Simulation summary

LuInO3 in Cmc21; r²SCAN+D3(BJ); theoretical density: 8.419 g/cm3; nearest-neighbor distance averaged over all atoms: 2.104 Å; length of lattice vector a: 3.439 Å; b: 13.46 Å; lattice constant c: 5.756 Å; average distance from the O site to its first coordination shell: 2.192 Å [experimental value: LuInO3 (P63cm): density 8.3 g/cm³]
Mn1 Ni12 Pt3 in No. 123; GGA-PBEsol; theoretical density: 12.17 g/cm3; nearest-neighbor distance averaged over all atoms: 2.512 Å; length of lattice vector a: 3.580 Å; lattice constant c: 14.31 Å; ⟨d<sub>NN</sub>⟩ (Pt site, 12-fold coordination): 2.543 Å
Ti8LiPdZn2 in I4/mmm; r2SCAN meta-GGA; theoretical density: 5.391 g/cm3; nearest-neighbor distance averaged over all atoms: 2.766 Å; length of lattice vector a: 4.196 Å; lattice constant c: 21.94 Å; ⟨d<sub>NN</sub>⟩ (Li site, 12-fold coordination): 2.858 Å
NiAs-type MgS in P63/mmc; r2SCAN meta-GGA; theoretical density: 2.662 g/cm3; nearest-neighbor distance averaged over all atoms: 2.601 Å; length of lattice vector a: 3.639 Å; lattice constant c: 6.134 Å; minimum distance from Mg to any other atom: 2.601 Å [experimental value: MgS (Fm-3m): density 2.68 g/cm³ (pycnometry)]
As1 I1 S1 in No. 2; rVV10; theoretical density: 4.365 g/cm3; nearest-neighbor distance averaged over all atoms: 2.530 Å; length of lattice vector a: 4.008 Å; b: 6.739 Å; lattice constant c: 7.127 Å; ⟨d<sub>NN</sub>⟩ (I site, 3-fold coordination): 3.145 Å
In2 Ir2 Ni1 Si1 Ti3 in No. 38; r2SCAN meta-GGA; theoretical density: 9.971 g/cm3; nearest-neighbor distance averaged over all atoms: 2.531 Å; length of lattice vector a: 3.034 Å; b: 12.51 Å; lattice constant c: 7.412 Å; ⟨d<sub>NN</sub>⟩ (In site, 12-fold coordination): 2.908 Å
Ag1 Au1 Ga2 in No. 63; r2SCAN meta-GGA; theoretical density: 10.57 g/cm3; nearest-neighbor distance averaged over all atoms: 2.709 Å; length of lattice vector a: 3.279 Å; b: 10.27 Å; lattice constant c: 8.286 Å; ⟨d<sub>NN</sub>⟩ (Ag site, 13-fold coordination): 2.995 Å
Al4 Co1 Pt2 Rh1 in No. 65; r2SCAN meta-GGA; theoretical density: 10.24 g/cm3; nearest-neighbor distance averaged over all atoms: 2.580 Å; length of lattice vector a: 6.693 Å; b: 8.014 Å; lattice constant c: 3.991 Å; ⟨d<sub>NN</sub>⟩ (Rh site, 12-fold coordination): 2.697 Å
Ce1 In1 Pd2 in No. 225; GGA-PBEsol; theoretical density: 9.862 g/cm3; nearest-neighbor distance averaged over all atoms: 2.946 Å; length of lattice vector a: 6.804 Å; ⟨d<sub>NN</sub>⟩ (Pd site, 8-fold coordination): 2.946 Å
Ba1 Be2 F8 Na2 in No. 166; HSE06 hybrid DFT; theoretical density: 3.603 g/cm3; nearest-neighbor distance averaged over all atoms: 1.769 Å; length of lattice vector a: 5.311 Å; lattice constant c: 20.00 Å; ⟨d<sub>NN</sub>⟩ (Ba site, 6-fold coordination): 2.637 Å
Co2 Ge1 In1 in No. 225; r2SCAN meta-GGA; theoretical density: 9.336 g/cm3; nearest-neighbor distance averaged over all atoms: 2.603 Å; length of lattice vector a: 6.011 Å; ⟨d<sub>NN</sub>⟩ (In site, 8-fold coordination): 2.603 Å
Nb2ReS3Se3 in Cm; r²SCAN+rVV10; theoretical density: 6.459 g/cm3; nearest-neighbor distance averaged over all atoms: 2.467 Å; length of lattice vector a: 12.76 Å; b: 3.326 Å; lattice constant c: 9.989 Å; cell angle beta (conventional cell): 121.2 degrees